{"compound": "Pd2Si (dipalladium silicide)", "space_group": "Fm-3m", "system": "Al at the Si position, substitution level 1/8", "method": "r²SCAN", "lattice constant a [Å]": 5.693, "mean distance from the doped site to its 8 nearest neighbours [Å]": 2.508, "change in volume per atom [%]": 0.426}
{"compound": "Zr2I2BrCl", "space_group": "P1", "method": "vdW-DF3-opt1", "calculated band gap [eV]": 0.31}
{"compound": "FeSr2O3(010) slab", "space_group": "Immm", "system": "7.6 Å thick layer", "method": "HISS", "calculated band gap [eV]": 2.74}
{"compound": "Al2PBi", "space_group": "I-42d", "system": "Si at the P position, substitution level 1/8", "method": "GGA-PBEsol", "substitution energy [eV]": 1.85}